Simulation summary

Tl2H2I3Br [Fmm2] by HSE06 hybrid DFT => computed VBM–CBM gap 2.91 eV
monoclinic Bi<sub>2</sub>HfBaO<sub>8</sub> [C2/m, #12] by HSE06 hybrid DFT => computed VBM–CBM gap 1.99 eV
tetragonal Al<sub>3</sub>P<sub>2</sub>Sb [I-4m2, #119], +2% [001] uniaxial strain, lateral dimensions fixed by SCAN0 => computed VBM–CBM gap 2.34 eV
LN-type zinc metatitanate by SOGGA => computed VBM–CBM gap 2.84 eV; vs measured: ZnTiO3 (R-3): band gap 3.06 eV